Simulation summary

WS2:Nb (N_Nb = 10^20.61 cm⁻³, T_growth = 1100 °C, anion share = 0.8)
functional: our DFT code (r2SCAN)
log10 of the holes per cm³: 20.61
supersaturation: -0.200 eV

BP, doped with 10^17.15 cm⁻³ Be, grown at 1100 °C with anion share 0 and 10^−3 bar of hydrogen, annealed at 575 °C
functional: VASP (PBEsol)
log10 of the holes per cm³: 17.08
acceptor level: 0.0710 eV
supersaturation: -0.816 eV

4H-SiC grown at T = 2000 °C with anion share 1 and doped with Al to 10^19.2 cm^-3
functional: our DFT code (r2SCAN)
log10 of the holes per cm³: 18.44
acceptor level: 0.160 eV
log10 of the solubility per cm³: 20.47
supersaturation: -1.13 eV

GaSb doped to 10^19.38 cm⁻³ with zinc, grown at 700 °C in 10^−1 bar of hydrogen with the anion chemical potential a fraction 1 of the way from the anion-poor to the anion-rich limit, and subsequently annealed at 450 °C
functional: our DFT code (r2SCAN)
log10 of the holes per cm³: 19.38
log10 of the compensating charge per cm³: 15.22
log10 of the solubility per cm³: 20.84
supersaturation: -0.839 eV

GaSe, doped with 10^17.3 cm⁻³ Cd and 10^19.5 cm⁻³ Te, grown at 900 °C with anion share 0.75
functional: VASP (PBEsol with hybrid band edges)
log10 of the holes per cm³: 15.48
log10 of the compensating charge per cm³: 17.19
log10 of the solubility per cm³: 18.36
supersaturation: -0.444 eV

35% WS2-alloyed WSe2:Ta (N_Ta = 10^19 cm⁻³, T_growth = 525 °C, anion share = 0.6)
functional: VASP (PBEsol with hybrid band edges)
log10 of the holes per cm³: 17.89
supersaturation: -0.440 eV

GaAs doped to 10^19.6 cm⁻³ with magnesium, grown at 475 °C in 10^−1 bar of hydrogen with the anion chemical potential a fraction 0 of the way from the anion-poor to the anion-rich limit, and subsequently annealed at 475 °C
functional: our DFT code (r2SCAN)
log10 of the holes per cm³: 19.41
acceptor level: 0.0208 eV
log10 of the compensating charge per cm³: 18.68
supersaturation: 0.485 eV

Si, doped with 10^16 cm⁻³ Al and 10^18.1 cm⁻³ C, grown at 850 °C with 10^−3.5 bar of hydrogen
functional: VASP (PBEsol with hybrid band edges)
log10 of the holes per cm³: 16.00
acceptor level: 0.0327 eV
log10 of the solubility per cm³: 18.76
supersaturation: 0.935 eV

WSe2 doped to 10^17.1 cm⁻³ with niobium, grown at 600 °C in 10^−3.5 bar of hydrogen with the anion chemical potential a fraction 0.3 of the way from the anion-poor to the anion-rich limit, and subsequently annealed at 425 °C
functional: VASP (PBEsol with hybrid band edges)
log10 of the holes per cm³: 16.77
log10 of the solubility per cm³: 20.35
supersaturation: -1.13 eV

25% MoS2-alloyed WS2:P (N_P = 10^17.5 cm⁻³, T_growth = 1025 °C, anion share = 0.4)
functional: VASP (PBEsol with hybrid band edges)
log10 of the holes per cm³: 16.15
acceptor level: 0.247 eV
supersaturation: -0.402 eV

SnSe:Na (N_Na = 10^19.58 cm⁻³, T_growth = 450 °C, anion share = 1)
functional: VASP (PBEsol with hybrid band edges)
log10 of the holes per cm³: 19.58
log10 of the compensating charge per cm³: 14.62
supersaturation: -0.115 eV

diamond (C) with 10^19.65 cm⁻³ of boron incorporated during growth at 1700 °C
functional: HSE (25% exact exchange, 33% in cubic BN) defect energies in mass action
log10 of the holes per cm³: 18.11
supersaturation: -0.126 eV